When a slab cut parallel to the (100) plane of PtSnSe (approximately 9 Å thick, with Pb on the outermost Sn sites) is calculated with v2-sregTM, the work function is 4.57 eV.
We ran GGA-PBEsol on an orthorhombic K2PdTe2(100) slab (Immm, #71) (8.0 Å thick film) and found that its work function is 3.27 eV.
We ran r2SCAN+SOC on a rhombohedral Ti2GeN(11-20) slab (R-3m, #166) (7.5 Å thick film) and found that its work function is 3.37 eV.
When a slab cut parallel to the (110) plane of Cs2NaScH6 (approximately 9 Å thick, with I on the outermost H sites) is calculated with HSE (remark: doubtful: this k-mesh is coarse for a metal), the work function is 3.15 eV.
We ran r²SCAN on a tetragonal YAuCuSi2(100) slab (I-4m2, #119) (8.1 Å thick film) and found that its work function is 4.07 eV.
When a tetragonal CaY2Au3(101) slab (P4/mmm, #123) (10.1 Å thick film) is calculated with GGA-PBEsol, the work function is 3.44 eV.
We ran optB88-vdW on a slab cut parallel to the (110) plane of CrRuIrGa (approximately 10 Å thick, with Mo on the outermost Cr sites) and found that its work function is 4.73 eV.
We ran r2SCAN+D3(BJ)+SOC on a tetragonal Hf3ZrRh2(110) slab (P4/mmm, #123) (4.6 Å thick film) and found that its work function is 3.91 eV.
When a monoclinic Zr5S2(001) slab (C2/c, #15) (12.7 Å thick film) is calculated with DFT-LDA, the work function is 3.81 eV.
When a slab cut parallel to the (11-20) plane of Hf4InC2Sb (around 8 Å in thickness, indices relative to the ordered structure's axes, outermost Sb exchanged for P) is calculated with GGA-PBEsol, the work function is 3.70 eV.
We ran AM05 on a slab cut parallel to the (110) plane of Ba3Zn2Ge4 (around 8 Å in thickness, indices relative to the ordered structure's axes, outermost Zn exchanged for Hg) (remark: doubtful) and found that its work function is 2.47 eV.
When the (010) surface of CrRh5 (Cmmm) (5.6 Å film) is calculated with r²SCAN, the work function is 4.85 eV.
We ran DFT-LDA on a monoclinic TaV2N(001) slab (C2/m, #12) (11.3 Å thick film) (remark: doubtful) and found that its work function is 3.84 eV.
When a tetragonal IrNiSn4(101) slab (P4/mmm, #123) (3.6 Å thick film) is calculated with GGA-PBEsol, the work function is 4.17 eV.
When a (100) film of HfZrTa2Si2 (about 8 Å thick, with Ti for the outermost Ta) is calculated with HSE, the work function is 4.01 eV.
We ran HISS on the (101) surface of Zr4GeSi (P4/mcc) (6.2 Å film) and found that its work function is 3.24 eV.